r²SCAN+U+rVV10 run on monoclinic KZnMnBr5 (C2/c, No. 15) finished: mean Bader basin volume V_Bader of K = 22.2 Å^3, mean Bader basin volume V_Bader of Zn = 13.8 Å^3, mean Bader basin volume V_Bader of Mn = 12.5 Å^3, mean Bader basin volume V_Bader of Br = 38.0 Å^3
DFT-r2SCAN run on rhombohedral YMgPd4In2 (R-3m, No. 166) finished: Y 4d projected DOS at the Fermi level (states/eV per Y atom) = 0.42, Pd 4d projected DOS at the Fermi level (states/eV per Pd atom) = 0.17, In 5s projected DOS at the Fermi level (states/eV per In atom) = 0.060, In 5p projected DOS at the Fermi level (states/eV per In atom) = 0.44